First-principles data

Calculations on tetragonal HfSn2 [I4/mcm] with r2SCAN+D3(BJ)-ATM yield a volume of 25.5 Å³/atom.